Calculations on Sn replacing Hf (Sn_Hf) in monoclinic hafnium oxide (P2_1/c) (charge -1, spin 1/2, about C1 symmetry, nucleus: Hf with 7 O at 2.06 to 2.23 Å, 4.0 Å from the atom with the most spin, mean of 2 alike) with PBEsol on HSE06 geometries (remark: this charge is never the stable one; the isotropic part lacks core polarization) yield an isotropic ¹⁷⁷Hf hyperfine coupling a of 7.02 MHz and an axial ¹⁷⁷Hf hyperfine coupling b (A∥ = a + 2b) of 0.81 MHz. With DD-PBE0 on HSE06 geometries, we obtain for Fe replacing Hf (Fe_Hf) in HZO (Pc) (polar orthorhombic phase, Hf and Zr in alternate (001) planes, charge 0, spin 3, about C1 symmetry, nucleus: Hf with 7 O at 2.02 to 2.31 Å, 4.0 Å from the atom with the most spin) (remark: hardly checked against measurements for such a metal; a lower, rearranged state exists; the isotropic part lacks core polarization) an isotropic ¹⁷⁷Hf hyperfine coupling a of -1.90 MHz and an axial ¹⁷⁷Hf hyperfine coupling b (A∥ = a + 2b) of 0.04 MHz.